intermetallic IrPd (space group P-6m2) was studied in PBEsol+DMFT, where its largest paramagnetic-state d-shell local moment at long times equals 0.062 μ_B, its largest instantaneous d-shell magnetic moment equals 0.777 μ_B and its mass enhancement m*/m equals 1.045. Within DFT-r2SCAN, BeZn3SSe3 (space group P3m1) is found to have a mass per unit volume of 4.785 g/cc, an average nearest-neighbor distance ⟨d_NN⟩ of 2.329 Å, a lattice constant a of 3.861 Å, a cell length c of 12.74 Å and a ⟨d⟩ from the Be site to its 4 NNs of 2.308 Å. ordered Sc0.4In0.2Al0.4N (space group R-3m) was studied in DFT-PBEsol, where its effective mass of electrons equals 0.41 m_0. Within PET-MAD-S 1.6 (machine-learned potential), AgCuAl4 (space group P4/mcc) is found to have a bulk modulus of 103 GPa. CrRh2 (space group Cmcm) was studied in DFT-PBEsol, where its θ_D from elastic constants equals 530.0 K. Within r2SCAN-L, BiSbO4 (space group Cm) (remark: doubtful) is found to have a hole conductivity effective mass (directional harmonic mean) of 1.303 m_0. Within DFT-r2SCAN, Nb2WCN2 (space group Amm2) is found to have a volume per atom of 10.8 Å3/atom. Within DFT-PBEsol, ordered InAs0.75Sb0.25 (space group Amm2) is found to have a volume per atom of 29.8 Å3/atom. Within GFN1-xTB (tight binding), ordered Ga0.75Al0.25Sb0.25As0.75 (space group Amm2) (remark: without LO-TO splitting) is found to have a top zone-centre optical mode of 292 1/cm. Within PET-MAD-S 1.6 (machine-learned potential), MgCd2HgSe4 (space group I-42m) (-2.4% biaxial strain in the (001) plane) is found to have a strain-induced change in total energy of 4.390 meV per atom and a direction-averaged in-plane stress σ_ip (positive for tension) of -1.032 GPa. ordered LiAlSe1.5Te0.5 (space group C2) was studied in DFT-PBEsol, where its hole conductivity effective mass (directional harmonic mean) equals 0.527 m_0, its arithmetic mean of the Voigt and Reuss shear moduli equals 15.81 GPa, its Young's modulus (Voigt–Reuss–Hill average) equals 41.42 GPa, its Poisson's ratio (Voigt–Reuss–Hill average) equals 0.310 and its longitudinal wave velocity of the polycrystalline aggregate equals 3.951 km s⁻¹. Within DFT-PBEsol, full-Heusler Sr2AuBi is found to have an enthalpy of formation of -0.84 eV atom⁻¹. baddeleyite-type TiO2 (+1.5% biaxial strain in the (001) plane) was studied in DFT-PBEsol (remark: without LO-TO splitting), where its top zone-centre optical mode equals 754 1/cm. When unstrained TiO2 (rutile, P42/mnm) is measured, the highest zone-centre phonon is 826 cm⁻¹ (B2g, highest Raman-active mode). V2ZnN (vanadium zinc nitride) (space group R-3m) was studied in DFT-PBEsol, where its volume per atom equals 11.3 Å3/atom. Within DFT-r2SCAN, Cu2ZnSiS2Te2 (space group Fmm2) is found to have a calculated band-gap energy of 0.42 eV. BS (space group P-3m1) was studied in mBEEF (remark: doubtful: it includes the strain energy of another functional's geometry), where its total energy with respect to the R3m structure equals -7.02 meV per atom.